First-principles data

gas-phase formation of VHCl₃ and SiH₃SiH₂Cl from VCl₄ and Si₂H₆ via ligand exchange by ωB97M-V//ωB97X-D3(BJ) (remark: not checked against measurements) → enthalpy change of the reaction at 298 K 34.6 kJ/mol, ΔG of reaction at 100 °C and 1 bar 18.3 kJ/mol, ΔG of reaction at 200 °C and 1 bar 14.1 kJ/mol, ΔG of reaction at 300 °C and 1 bar 9.9 kJ/mol, ΔG of reaction at 400 °C and 1 bar 5.7 kJ/mol
reaction of WOClI₃ with HI to form WOI₄ and HCl in the gas phase by PW6B95-D3(BJ)//ωB97X-D3(BJ) (remark: the same calculation in ωB97M-V missed its lab check on transition metals' reaction enthalpies) → enthalpy change of the reaction at 298 K 2.2 kJ/mol
Br + Ga(CH₃)₃ → HBr + Ga(CH₂)(CH₃)₂ (abstraction, gas phase) by PW6B95-D3(BJ)//ωB97X-D3(BJ) → enthalpy change of the reaction at 298 K 52.1 kJ/mol
the gas-phase protolysis VCl4 + H2O2 → V(OOH)Cl3 + HCl by CCSD(T)//ωB97X-D3(BJ) (remark: the same calculation in ωB97M-V missed its lab check on transition metals' reaction enthalpies) → enthalpy change of the reaction at 298 K -22.4 kJ/mol
gas-phase formation of MoHBr₃ and SiHBrCl₂ from MoBr₄ and SiH₂Cl₂ via ligand exchange by CCSD(T)//ωB97X-D3(BJ) (remark: not checked against measurements) → enthalpy change of the reaction at 298 K 31.1 kJ/mol
protonolysis channel of the gas-phase Ga(CH₃)₃ + CH₃C(O)OH reaction leading to Ga(CH₃C(O)O)(CH₃)₂ + CH₄ by r2SCAN-D4//ωB97X-D3(BJ) → enthalpy change of the reaction at 298 K -167.1 kJ/mol
the gas-phase protolysis Cu(iPr-amd) + H2O2 → Cu(OOH) + HiPr-amd, HiPr-amd: N,N'-diisopropylacetamidine, iPr-amd: N,N'-diisopropylacetamidinate by PW6B95-D3(BJ)//ωB97X-D3(BJ) (remark: the same calculation in ωB97M-V missed its lab check on transition metals' reaction enthalpies) → enthalpy change of the reaction at 298 K 45.6 kJ/mol
reaction of TaBr₂I₃ with HI to form TaBrI₄ and HBr in the gas phase by r2SCAN-D4//ωB97X-D3(BJ) (remark: the same calculation in ωB97M-V missed its lab check on transition metals' reaction enthalpies) → enthalpy change of the reaction at 298 K 16.5 kJ/mol
reaction of Rh(NH₂)₃F₃ with NH₃ to form Rh(NH₂)₄F₂ and HF in the gas phase by ωB97M-V//ωB97X-D3(BJ) (remark: this method missed its lab check on transition metals' reaction enthalpies; spin-contaminated) → enthalpy change of the reaction at 298 K 1.8 kJ/mol, ΔG of reaction at 100 °C and 1 bar 10.6 kJ/mol, ΔG of reaction at 200 °C and 1 bar 12.5 kJ/mol, ΔG of reaction at 300 °C and 1 bar 14.2 kJ/mol, ΔG of reaction at 400 °C and 1 bar 15.7 kJ/mol
reaction of WCl₅ with H₂O₂ to form W(OOH)Cl₄ and HCl in the gas phase by PW6B95-D3(BJ)//ωB97X-D3(BJ) (remark: the same calculation in ωB97M-V missed its lab check on transition metals' reaction enthalpies; strong spin-orbit coupling is left out) → enthalpy change of the reaction at 298 K -20.7 kJ/mol
gas-phase formation of TiH₃F and AlH₂F from TiH₂F₂ and AlH₃ via ligand exchange by PW6B95-D3(BJ)//ωB97X-D3(BJ) (remark: not checked against measurements) → enthalpy change of the reaction at 298 K 45.3 kJ/mol
the gas-phase abstraction Al(CH3CH(CH3)O)(CH3)2 + O → Al(CH3CH(CH3)O)(CH2)(CH3) + OH by ωB97M-V//ωB97X-D3(BJ) → enthalpy change of the reaction at 298 K -15.3 kJ/mol, ΔG of reaction at 100 °C and 1 bar -22.9 kJ/mol, ΔG of reaction at 200 °C and 1 bar -25.5 kJ/mol, ΔG of reaction at 300 °C and 1 bar -28.1 kJ/mol, ΔG of reaction at 400 °C and 1 bar -30.9 kJ/mol
gas-phase formation of Ti(CH₃)Br₃ and Ga(CH₃)₂Br from TiBr₄ and Ga(CH₃)₃ via ligand exchange by r2SCAN-D4//ωB97X-D3(BJ) (remark: not checked against measurements) → enthalpy change of the reaction at 298 K 4.6 kJ/mol
reaction of SiHCl₃ with CH₃SH to form SiCl₃SCH₃ and H₂ in the gas phase by PBE0-D3(BJ)//ωB97X-D3(BJ) → enthalpy change of the reaction at 298 K -53.9 kJ/mol
the gas-phase protolysis NiCp2 + PH3 → Ni(PH2)Cp + CpH by ωB97M-V//ωB97X-D3(BJ) (remark: this method missed its lab check on transition metals' reaction enthalpies) → enthalpy change of the reaction at 298 K 119.0 kJ/mol, ΔG of reaction at 100 °C and 1 bar 97.3 kJ/mol, ΔG of reaction at 200 °C and 1 bar 91.5 kJ/mol, ΔG of reaction at 300 °C and 1 bar 85.9 kJ/mol, ΔG of reaction at 400 °C and 1 bar 80.2 kJ/mol
homogeneous gas-phase step Cu(Me-amd) + OH ⟶ Cu(CH₃NC(CH₃)NCH₂) + H₂O, with Me-amd = N,N'-dimethylacetamidinate, Me-amd: N,N'-dimethylacetamidinate by CCSD(T)//ωB97X-D3(BJ) (remark: the same calculation in ωB97M-V missed its lab check on transition metals' reaction enthalpies) → enthalpy change of the reaction at 298 K -162.0 kJ/mol
gas-phase insertion ScCp2Cl + SiF2 → Sc(SiClF2)Cp2 by r2SCAN-D4//ωB97X-D3(BJ) (remark: the same calculation in ωB97M-V missed its lab check on transition metals' reaction enthalpies; the bond is only partly broken in the product) → enthalpy change of the reaction at 298 K -108.3 kJ/mol
gas-phase formation of Sn(C₂H₅)₂Cl₂ and Zn(C₂H₅)Cl from Sn(C₂H₅)Cl₃ and Zn(C₂H₅)₂ via ligand exchange by PW6B95-D3(BJ)//ωB97X-D3(BJ) (remark: not checked against measurements) → enthalpy change of the reaction at 298 K -80.3 kJ/mol
gas-phase reaction CoCp2 + C6H5OH → Co(OC6H5)Cp + CpH, second reactant: a molecular model of a phenolic hydroxyl; surface modeled: an oxidised carbon mask, or a resist by PW6B95-D3(BJ)//ωB97X-D3(BJ) (remark: not checked against measurements; a ground state's spin is unsure) → enthalpy change of the reaction at 298 K 81.8 kJ/mol
gas-phase protolysis Co(acac)2 + (CH3)3CNH2 → Co((CH3)3CNH)(acac) + Hacac, Hacac: acetylacetone (enol), acac: acetylacetonate by PW6B95-D3(BJ)//ωB97X-D3(BJ) (remark: the same calculation in ωB97M-V missed its lab check on transition metals' reaction enthalpies) → enthalpy change of the reaction at 298 K 147.3 kJ/mol
CpRu(CO)2Et + TiCl₄ → CpRu(CO)2Cl + Ti(C₂H₅)Cl₃ exchange in the gas phase by r2SCAN-D4//ωB97X-D3(BJ) (remark: not checked against measurements) → enthalpy change of the reaction at 298 K 72.4 kJ/mol
the gas-phase ligand exchange Pt(CH3)2F4 + Al(CH3)3 → Pt(CH3)3F3 + Al(CH3)2F by r2SCAN-D4//ωB97X-D3(BJ) (remark: not checked against measurements; a species has a lower, rearranged form) → enthalpy change of the reaction at 298 K -207.0 kJ/mol
gas-phase abstraction by CH₃ from Zr(N(CH₃)₂)4, giving Zr(CH₃NCH₂)(N(CH₃)₂)3 + CH₄ by PW6B95-D3(BJ)//ωB97X-D3(BJ) (remark: the same calculation in ωB97M-V missed its lab check on transition metals' reaction enthalpies) → enthalpy change of the reaction at 298 K -82.5 kJ/mol
gas-phase formation of PtH(CH₂CHCH₂) and AlH₂(CH₂CHCH₂) from Pt(CH₂CHCH₂)₂ and AlH₃ via ligand exchange by r2SCAN-D4//ωB97X-D3(BJ) (remark: not checked against measurements) → enthalpy change of the reaction at 298 K 74.7 kJ/mol